r²SCAN run on added Y atom in a-WN, relaxed from the largest voids, site-averaged (remark: a learned potential made the glass) finished: Bader charge of Y (at the easiest hop's saddle) = 1.98 e, Bader volume of Y (at the easiest hop's saddle) = 13.1 Å³, magnetic moment of Y (at the easiest hop's saddle) = 0.0 μB, distance from Y to its nearest atom (at the easiest hop's saddle) = 2.19 Å
r²SCAN run on cubic yttrium oxide in Ia-3, Y-site vacancy neighboring F on the O site, charge -2, on the Y site with 6 O at 2.28 Å, atom: Y with 5 O at 2.12 to 2.36 Å and 1 F at 2.40 Å, 2.4 Å from the defect finished: Bader charge of Y (ground state) = 2.19 e, change in the Bader charge of Y (from the perfect crystal) = -0.01 e
r²SCAN+rVV10 run on single Y atom on freestanding 1H-WS2 monolayer with two adjacent S column vacancies (four S atoms missing), at the relaxed adatom position finished: Bader charge of Y = 1.64 e, Hirshfeld moment of Y = 0.07 μB, net spin moment = 1 μB, shortest Y-S distance = 2.72 Å, shortest Y-W distance = 2.83 Å
r²SCAN on r²SCAN+rVV10 geometries run on gaseous tris(methylcyclopentadienyl)yttrium (Y(MeCp)3), Y atom (bonded to 15 C), isolated, in vacuum finished: Bader charge of Y (ground state) = 1.93 e, Bader charge of Y (with the core hole, counting its charge) = 1.97 e
rev-vdW-DF2 run on one Y atom on a free-standing 1H-TaS2 monolayer with a top-bottom S vacancy pair at the closest possible separation, at the relaxed adatom position finished: Bader charge of Y = 1.54 e, Hirshfeld moment of Y = 0.01 μB, net spin moment = 0.37 μB, shortest Y-S distance = 2.57 Å, shortest Y-Ta distance = 3.04 Å
r²SCAN+rVV10 run on lone yttrium adatom on suspended monolayer 1H-MoSe2 with a molybdenum monovacancy, at the relaxed adatom position finished: Bader charge of Y = 1.76 e, Hirshfeld moment of Y = 0.05 μB, net spin moment = 3 μB, shortest Y-Se distance = 2.58 Å
r²SCAN (VASP) run on InP in F-43m, Y on In's site at the intrinsic stacking fault on (111), charge 0 finished: Bader charge of Y (on the site nearest the fault plane) = 1.9 e, shortest Y-P distance (on the site nearest the fault plane) = 2.689 Å, displacement of Y off its site (on the site nearest the fault plane) = 0.05 Å, Bader charge of Y (far from the fault) = 1.8 e, shortest Y-P distance (far from the fault) = 2.688 Å, displacement of Y off its site (far from the fault) = 0.01 Å
r²SCAN+rVV10 run on single Y atom on freestanding graphene with a V3 defect, at the relaxed adatom position finished: Bader charge of Y = 1.88 e, Hirshfeld moment of Y = 0.05 μB, net spin moment = 1 μB, shortest Y-C distance = 2.25 Å